Relaxed structures from a DFT study of interstitial Ni at the perfect basal screw dislocation in GaN (P63mc)

They can include metastable forms and reference structures, such as a clean host or a free molecule. Learned potentials proposed many of the starting structures, and made any amorphous part.

The defect in the dipole's cell (Ga288N288Ni, charge +2, net moment 2 μB), relaxed in r2SCAN:
577
Lattice="16.6421 -15.5336 1.5917 16.5744 15.5336 -1.592 0 0 12.7345" pbc="T T T"
N 23.258 7.515 -0.696
Ga 23.24 5.612 -0.563
Ga 10.367 8.082 -0.624
N 12.209 7.454 -0.466
Ga 21.41 8.125 -0.489
N 21.429 10.062 -0.489
Ga 12.209 10.669 -0.505
Ga 12.224 5.502 -0.393
N 17.742 7.452 -0.373
Ga 15.898 8.09 -0.38
N 15.901 10.04 -0.411
Ga 17.738 10.68 -0.399
N 15.916 4.86 -0.262
N 21.447 4.88 -0.311
N 17.733 12.629 -0.346
Ga 15.895 13.262 -0.34
Ga 17.745 5.505 -0.248
N 12.204 2.268 -0.141
N 26.101 2.268 -0.068
Ga 15.89 2.912 -0.054
N 17.73 2.27 0.031
N 23.14 2.254 0.033
Ga 21.335 2.947 0.046
Ga 29.775 2.922 -0.02
N 15.915 -0.32 0.196
Ga 12.232 0.323 0.209
Ga 17.741 0.317 0.216
N 3.863 2.27 0.174
Ga 15.918 -2.27 0.332
N 12.241 -2.907 0.396
N 17.756 -2.908 0.379
N 10.42 -0.316 0.386
N 21.446 -0.318 0.354
Ga 10.409 -2.256 0.527
Ga 21.446 -2.28 0.495
Ga 23.264 0.33 0.54
Ga 26.117 5.574 0.5
N 10.406 -5.479 0.621
Ga 7.613 2.903 0.554
Ni 24.581 3.162 0.648
N 7.619 4.852 0.607
Ga 23.305 -4.859 0.688
N 23.293 -2.891 0.696
N 27.01 -5.493 0.93
Ga 6.697 -4.831 0.928
Ga 24.218 8.138 0.866
N 6.687 -2.886 0.953
Ga 27.011 -2.276 1.005
N 24.269 4.987 0.968
Ga 9.447 5.489 0.973
N 9.433 7.444 0.955
N 27.017 -0.311 1.085
N 20.505 7.457 1.128
Ga 13.137 8.086 1.132
N 13.138 10.038 1.094
Ga 20.498 10.695 1.118
N 28.845 -2.908 1.152
Ga 4.85 -2.265 1.159
N 13.155 4.861 1.226
N 14.979 7.452 1.214
Ga 18.657 8.096 1.209
N 18.665 10.042 1.188
Ga 14.978 10.672 1.181
N 14.973 12.623 1.24
Ga 28.861 0.305 1.286
Ga 6.643 0.351 1.299
N 9.392 2.253 1.263
Ga 14.987 5.502 1.31
Ga 20.506 5.516 1.292
Ga 18.655 13.269 1.253
N 4.834 -0.318 1.364
N 32.531 -0.32 1.375
Ga 1.15 0.324 1.427
Ga 13.134 2.914 1.443
N 18.689 4.854 1.355
N 14.968 2.271 1.542
N 15.014 -13.267 1.598
N 28.897 2.256 1.558
Ga 18.664 2.907 1.605
Ga 27.133 2.947 1.568
Ga 18.687 -12.616 1.693
N 20.535 2.271 1.706
Ga 15.037 -10.027 1.838
N 13.165 -0.318 1.816
N 18.681 -0.322 1.829
Ga 14.988 0.321 1.768
Ga 4.797 2.922 1.81
N 13.199 -10.671 1.856
N 18.704 -10.666 1.867
N 15 -2.907 1.934
Ga 20.508 0.309 1.911
Ga 20.54 -10.027 1.978
N 15.012 -8.08 1.953
Ga 13.182 -7.43 2.002
Ga 18.696 -7.446 1.996
N 18.693 -5.495 2.012
Ga 15.009 -4.854 1.989
Ga 13.164 -2.264 1.965
Ga 18.679 -2.278 1.965
Ga 9.44 0.326 1.969
N 6.589 2.239 2.01
N 27.056 4.87 2.017
N 20.534 -8.078 2.095
N 13.17 -5.489 2.051
Ga 20.532 -4.87 2.1
N 20.52 -2.915 2.077
N 9.481 -8.036 2.165
Ga 9.479 -4.832 2.232
N 9.462 -2.892 2.158
N 24.241 -0.269 2.2
Ga 6.667 5.483 2.188
Ga 24.236 -7.456 2.31
N 24.239 -5.495 2.295
Ga 24.231 -2.263 2.293
N 7.639 -5.463 2.499
Ga 26.075 -4.864 2.507
Ga 7.636 -2.249 2.537
N 23.267 7.499 2.481
N 26.062 -2.899 2.566
N 10.394 4.853 2.607
Ga 23.254 5.592 2.591
Ga 10.366 8.079 2.559
N 7.679 -0.309 2.748
Ga 26.078 0.307 2.671
N 12.208 7.453 2.717
Ga 21.42 8.119 2.696
N 21.433 10.056 2.694
Ga 12.211 10.662 2.679
N 3.92 -2.896 2.754
Ga 29.779 -2.281 2.767
Ga 12.223 5.501 2.789
N 17.744 7.448 2.81
Ga 15.9 8.087 2.804
N 15.903 10.037 2.774
Ga 17.74 10.677 2.787
N 17.735 12.626 2.839
Ga 15.896 13.259 2.847
N 29.78 -0.327 2.875
Ga 10.378 2.91 2.853
N 21.482 4.846 2.884
N 15.919 4.858 2.919
Ga 17.749 5.5 2.934
N 2.073 -0.317 3
Ga 3.901 0.337 3.002
Ga 31.618 0.313 2.982
N 12.203 2.266 3.039
Ga 24.542 3.176 2.996
N 26.194 2.252 3.098
Ga 15.895 2.91 3.119
Ga 15.943 -12.621 3.221
N 17.734 2.264 3.195
Ga 29.804 2.917 3.193
N 17.765 -13.264 3.257
Ga 21.429 2.909 3.315
N 15.946 -10.673 3.418
N 15.917 -0.321 3.376
Ga 12.231 0.322 3.392
Ga 17.745 0.312 3.396
N 3.863 2.27 3.359
Ga 12.31 -10.007 3.485
Ga 17.784 -10.03 3.463
Ga 15.937 -7.442 3.55
Ga 15.919 -2.271 3.515
N 21.429 -0.353 3.542
N 21.468 -10.661 3.571
N 12.258 -8.067 3.6
N 17.771 -8.082 3.576
N 15.929 -5.494 3.581
Ga 17.767 -4.863 3.596
N 12.242 -2.907 3.579
N 17.758 -2.912 3.556
N 10.42 -0.319 3.571
Ga 21.466 -7.453 3.704
Ga 10.43 -7.409 3.748
N 21.468 -5.497 3.706
Ga 12.252 -4.848 3.653
Ga 10.409 -2.259 3.714
Ga 21.435 -2.306 3.679
Ga 7.612 2.902 3.738
Ga 26.14 5.56 3.697
N 10.41 -5.475 3.809
Ga 23.251 0.227 3.764
N 23.206 2.174 3.831
N 7.618 4.851 3.791
N 23.304 -8.095 3.879
Ga 23.305 -4.863 3.868
N 23.294 -2.893 3.875
N 24.336 4.834 4.04
N 27.009 -5.496 4.113
Ga 6.701 -4.837 4.12
N 6.689 -2.891 4.141
N 9.433 7.443 4.138
Ga 24.221 8.091 4.061
Ga 27.013 -2.295 4.186
Ga 9.447 5.487 4.157
N 28.847 -2.918 4.336
Ga 4.851 -2.268 4.347
N 27.022 -0.339 4.26
N 20.51 7.44 4.305
Ga 13.136 8.084 4.316
N 13.137 10.035 4.28
Ga 20.505 10.679 4.306
N 9.392 2.252 4.446
N 13.153 4.86 4.407
N 14.978 7.451 4.396
Ga 18.664 8.088 4.392
N 18.668 10.036 4.372
Ga 14.977 10.67 4.364
N 14.97 12.621 4.425
Ga 18.658 13.263 4.439
N 4.834 -0.321 4.549
Ga 6.643 0.349 4.484
Ga 28.86 0.3 4.471
N 18.686 4.852 4.536
Ga 14.985 5.5 4.49
Ga 20.514 5.497 4.468
N 32.533 -0.324 4.565
Ga 1.151 0.322 4.615
Ga 13.132 2.913 4.622
N 14.965 2.268 4.715
N 15.037 -13.272 4.796
N 28.88 2.251 4.751
Ga 18.636 2.902 4.782
Ga 27.101 2.933 4.758
Ga 18.687 -12.617 4.879
Ga 14.987 0.319 4.948
N 20.46 2.242 4.88
Ga 15.042 -10.027 5.029
N 13.164 -0.32 4.998
N 18.663 -0.337 5.014
Ga 4.797 2.921 4.995
N 13.205 -10.674 5.054
N 18.703 -10.668 5.051
N 15.016 -8.081 5.139
N 15.001 -2.909 5.117
Ga 13.164 -2.266 5.15
Ga 18.672 -2.289 5.149
Ga 20.486 0.289 5.095
Ga 20.54 -10.029 5.161
Ga 18.694 -7.45 5.179
Ga 13.185 -7.433 5.193
N 13.171 -5.491 5.238
N 18.688 -5.501 5.196
Ga 15.01 -4.856 5.174
Ga 9.44 0.325 5.152
N 6.589 2.238 5.194
N 27.043 4.845 5.229
N 20.534 -8.08 5.278
Ga 20.528 -4.883 5.285
N 9.459 -2.903 5.344
N 20.511 -2.933 5.26
N 9.491 -8.053 5.35
Ga 9.476 -4.847 5.423
N 24.234 -0.317 5.424
Ga 6.667 5.482 5.372
Ga 24.236 -7.46 5.493
N 24.238 -5.498 5.478
Ga 24.229 -2.299 5.493
Ga 24.217 2.455 5.481
N 7.637 -5.498 5.688
Ga 26.078 -4.872 5.694
Ga 7.637 -2.252 5.722
N 23.291 7.36 5.663
Ga 10.367 8.076 5.744
N 26.067 -2.909 5.755
N 10.394 4.852 5.791
Ga 23.298 5.401 5.805
N 3.922 -2.908 5.94
N 7.679 -0.312 5.931
Ga 26.094 0.239 5.853
N 12.209 7.452 5.902
Ga 21.447 8.066 5.874
N 21.446 10.018 5.875
Ga 12.208 10.663 5.863
Ga 29.776 -2.284 5.951
Ga 10.379 2.909 6.036
Ga 12.223 5.5 5.973
N 17.74 7.447 5.989
Ga 15.898 8.087 5.986
N 15.901 10.037 5.958
Ga 17.739 10.674 5.969
N 17.733 12.623 6.022
Ga 15.895 13.258 6.03
N 29.772 -0.33 6.063
N 21.464 4.807 6.058
N 15.909 4.858 6.1
Ga 17.739 5.5 6.109
N 2.075 -0.322 6.186
Ga 3.902 0.335 6.187
Ga 31.611 0.311 6.168
N 26 2.212 6.155
N 12.203 2.265 6.221
Ga 15.873 2.909 6.299
N 17.77 -13.267 6.447
Ga 15.95 -12.624 6.416
N 17.699 2.259 6.37
Ga 29.788 2.914 6.376
N 3.864 2.269 6.545
Ga 21.352 2.873 6.47
N 15.951 -10.676 6.608
N 15.906 -0.326 6.561
Ga 12.231 0.32 6.574
Ga 17.731 0.308 6.578
Ga 12.297 -10.017 6.683
Ga 17.787 -10.032 6.65
Ga 15.938 -7.443 6.736
N 17.753 -2.917 6.743
Ga 15.915 -2.274 6.699
N 21.396 -0.382 6.73
N 21.468 -10.662 6.755
N 12.255 -8.076 6.787
N 17.773 -8.084 6.762
N 15.928 -5.497 6.766
Ga 12.248 -4.855 6.838
Ga 17.766 -4.867 6.782
N 12.24 -2.913 6.763
N 10.42 -0.322 6.753
Ga 21.464 -7.457 6.889
Ga 10.422 -7.434 6.945
N 21.463 -5.503 6.893
Ga 10.407 -2.263 6.897
Ga 21.422 -2.326 6.865
N 23.099 2.123 6.891
Ga 7.614 2.902 6.922
Ga 26.064 5.487 6.902
N 10.408 -5.494 6.999
Ga 23.214 0.181 6.998
N 7.619 4.851 6.975
N 23.303 -8.096 7.063
Ga 23.301 -4.877 7.056
N 23.283 -2.915 7.066
Ga 24.208 8.071 7.228
N 27.009 -5.501 7.299
Ga 6.701 -4.847 7.299
N 6.689 -2.9 7.323
Ga 9.448 5.487 7.341
N 9.434 7.442 7.324
Ga 27.007 -2.292 7.382
N 24.259 4.766 7.428
N 28.843 -2.915 7.522
Ga 4.854 -2.271 7.529
N 27.007 -0.328 7.465
N 20.505 7.437 7.483
Ga 13.135 8.086 7.5
N 13.135 10.038 7.464
Ga 14.975 10.672 7.548
Ga 20.505 10.673 7.478
N 9.394 2.252 7.63
N 13.151 4.86 7.592
Ga 20.494 5.496 7.637
N 14.977 7.452 7.579
Ga 18.66 8.088 7.569
N 18.667 10.035 7.553
N 14.967 12.624 7.608
Ga 18.659 13.262 7.619
N 4.837 -0.323 7.732
N 32.531 -0.324 7.749
Ga 6.644 0.349 7.667
Ga 28.842 0.3 7.655
N 18.665 4.853 7.712
Ga 14.982 5.502 7.674
Ga 1.15 0.321 7.799
Ga 13.128 2.913 7.808
N 14.959 2.269 7.905
N 28.811 2.256 7.911
Ga 27.023 2.933 7.923
N 15.024 -13.274 7.985
N 20.389 2.237 8.037
Ga 18.587 2.905 7.953
Ga 18.689 -12.618 8.067
Ga 14.983 0.318 8.134
N 13.207 -10.679 8.243
N 18.705 -10.669 8.237
Ga 15.041 -10.029 8.214
N 13.161 -0.322 8.183
N 18.645 -0.341 8.2
Ga 4.8 2.921 8.179
Ga 20.541 -10.029 8.347
N 15.015 -8.083 8.325
N 14.999 -2.91 8.302
Ga 13.162 -2.268 8.333
Ga 18.666 -2.29 8.336
Ga 9.441 0.325 8.335
Ga 20.464 0.289 8.276
Ga 24.189 2.889 8.285
Ga 13.183 -7.435 8.377
Ga 18.695 -7.45 8.365
N 13.17 -5.494 8.422
N 18.688 -5.501 8.382
Ga 15.009 -4.857 8.358
N 6.591 2.237 8.378
N 27.036 4.842 8.414
N 9.468 -8.103 8.536
N 20.534 -8.081 8.465
Ga 20.527 -4.881 8.475
N 9.458 -2.907 8.527
N 20.507 -2.93 8.458
Ga 9.471 -4.852 8.603
N 24.228 -0.361 8.594
Ga 6.668 5.482 8.557
Ga 24.236 -7.461 8.68
N 24.238 -5.5 8.666
Ga 24.227 -2.312 8.681
N 7.634 -5.514 8.862
Ga 26.079 -4.875 8.88
N 26.066 -2.916 8.943
Ga 7.637 -2.253 8.903
N 23.26 7.447 8.856
Ga 10.367 8.078 8.929
Ga 26.028 0.313 9.031
N 10.395 4.852 8.976
Ga 23.232 5.522 8.979
Ga 12.206 10.671 9.047
N 3.922 -2.912 9.117
Ga 29.773 -2.277 9.134
N 7.681 -0.313 9.113
N 12.209 7.452 9.086
Ga 21.418 8.098 9.057
N 15.9 10.039 9.14
N 21.434 10.04 9.059
Ga 17.739 10.677 9.15
N 29.767 -0.32 9.243
Ga 10.38 2.909 9.222
N 21.422 4.847 9.238
Ga 12.224 5.5 9.158
N 17.741 7.451 9.173
Ga 15.897 8.09 9.169
N 17.733 12.626 9.204
Ga 15.895 13.261 9.211
Ga 31.606 0.315 9.349
N 25.888 2.281 9.322
N 15.908 4.86 9.285
Ga 17.737 5.505 9.294
N 2.077 -0.323 9.367
Ga 3.903 0.336 9.368
N 12.204 2.267 9.41
Ga 15.869 2.912 9.49
Ga 29.754 2.92 9.545
N 17.764 -13.268 9.632
Ga 15.943 -12.623 9.6
N 17.695 2.265 9.566
Ga 21.283 2.904 9.584
N 15.904 -0.324 9.747
N 23.065 2.204 9.718
N 3.865 2.269 9.727
N 15.952 -10.675 9.792
Ga 17.787 -10.03 9.835
Ga 12.231 0.321 9.759
Ga 17.728 0.313 9.766
N 21.47 -10.662 9.94
Ga 12.285 -10.017 9.856
N 17.772 -8.082 9.947
Ga 15.938 -7.442 9.92
N 12.239 -2.913 9.947
N 17.752 -2.914 9.932
Ga 15.914 -2.272 9.884
N 10.42 -0.32 9.936
N 21.413 -0.347 9.909
N 12.246 -8.076 9.968
N 15.928 -5.495 9.95
Ga 12.245 -4.856 10.019
Ga 17.766 -4.863 9.968
Ga 21.433 -2.299 10.049
Ga 21.465 -7.455 10.074
Ga 10.41 -7.44 10.115
N 21.464 -5.5 10.08
Ga 10.407 -2.26 10.078
Ga 23.231 0.279 10.098
Ga 7.614 2.902 10.106
Ga 26.055 5.519 10.063
N 23.304 -8.095 10.249
N 10.403 -5.497 10.176
Ga 23.301 -4.872 10.244
N 7.62 4.851 10.159
N 23.282 -2.91 10.258
Ga 24.205 8.119 10.41
N 27.01 -5.499 10.486
Ga 6.697 -4.845 10.474
N 6.689 -2.897 10.502
Ga 9.448 5.487 10.525
N 9.434 7.442 10.508
Ga 27.002 -2.266 10.555
N 26.994 -0.29 10.628
N 24.208 4.891 10.577
N 13.136 10.041 10.645
N 28.836 -2.904 10.704
Ga 4.852 -2.271 10.708
N 20.499 7.458 10.675
Ga 13.136 8.088 10.683
N 18.663 10.042 10.737
Ga 14.976 10.674 10.731
Ga 20.498 10.688 10.663
Ga 6.644 0.35 10.849
Ga 28.835 0.316 10.833
N 9.394 2.252 10.814
N 13.154 4.861 10.777
Ga 20.485 5.519 10.826
N 14.978 7.453 10.764
Ga 18.653 8.096 10.756
N 14.968 12.626 10.79
Ga 18.656 13.267 10.802
N 4.837 -0.323 10.914
N 32.531 -0.321 10.927
N 18.665 4.86 10.901
Ga 14.986 5.503 10.862
Ga 1.15 0.323 10.978
Ga 13.132 2.914 10.996
N 14.965 2.272 11.099
N 28.788 2.272 11.09
Ga 18.603 2.913 11.142
Ga 26.983 2.954 11.092
Ga 23.921 3.055 11.089
N 14.998 -13.269 11.16
Ga 18.69 -12.617 11.247
N 20.424 2.269 11.226
Ga 14.985 0.321 11.321
N 13.199 -10.675 11.416
N 18.707 -10.667 11.42
Ga 15.035 -10.028 11.393
N 13.162 -0.32 11.368
N 18.663 -0.327 11.382
Ga 4.799 2.922 11.362
Ga 20.542 -10.027 11.53
N 15.011 -8.081 11.506
Ga 18.697 -7.445 11.548
Ga 15.008 -4.855 11.541
N 14.998 -2.908 11.487
Ga 13.162 -2.266 11.516
Ga 18.673 -2.279 11.518
Ga 9.441 0.326 11.519
Ga 20.484 0.315 11.458
N 20.534 -8.079 11.648
Ga 13.18 -7.434 11.555
N 13.169 -5.492 11.604
N 18.693 -5.495 11.566
N 20.515 -2.912 11.641
N 6.59 2.238 11.561
N 27.02 4.865 11.574
N 9.457 -8.078 11.717
Ga 20.531 -4.868 11.658
N 9.461 -2.896 11.708
N 24.24 -0.291 11.747
Ga 6.668 5.484 11.74
Ga 9.474 -4.838 11.781
Ga 24.238 -7.457 11.864
N 24.241 -5.496 11.85
Ga 24.227 -2.269 11.851
N 7.636 -5.478 12.046
Ga 26.077 -4.86 12.059
N 26.064 -2.894 12.12
Ga 7.636 -2.25 12.085
Ga 26.058 0.305 12.23
N 10.395 4.853 12.16
N 3.92 -2.9 12.301
Ga 29.774 -2.273 12.313
N 7.68 -0.311 12.296
N 29.769 -0.315 12.416
Ga 10.379 2.91 12.406
N 2.074 -0.318 12.549
Ga 31.611 0.317 12.527
Ga 3.902 0.337 12.551
N 17.762 -13.266 12.808
Ga 15.941 -12.619 12.771
N 15.95 -10.673 12.969
Ga 12.282 -10.015 13.028
Ga 17.786 -10.028 13.015
N 21.47 -10.661 13.123
N 12.245 -8.072 13.149
N 17.772 -8.08 13.128
Ga 15.937 -7.44 13.101
N 15.929 -5.493 13.132
Ga 17.768 -4.859 13.15
Ga 12.248 -4.848 13.201
Ga 21.467 -7.451 13.256
Ga 10.417 -7.416 13.288
N 21.47 -5.495 13.259
N 23.304 -8.094 13.431
